{"compound": "low-density a-InGaZnO₄ (4.75 g/cm³) with interstitial H", "system": "realization no. 4 of the 168-atom cell", "method": "r²SCAN + transition-state theory", "remark": "a learned potential made the glass; the activation energy is too high, to judge by measurements", "log D (base 10, D in cm²/s) at 100 °C with EF pinned at the CBM and trapping in the -1 charge state": -19.0, "log D (base 10, D in cm²/s) at 200 °C with EF pinned at the CBM and trapping in the -1 charge state": -15.3, "log D (base 10, D in cm²/s) at 300 °C with EF pinned at the CBM and trapping in the -1 charge state": -12.9, "log D (base 10, D in cm²/s) at 400 °C with EF pinned at the CBM and trapping in the -1 charge state": -11.2}